Simulation summary

1. LiCuO2 (C2/m): r2SCAN shear modulus 49 GPa, E 125 GPa
2. BaCu9Si4 (I4/mcm): r2SCAN shear modulus 77 GPa, E 192 GPa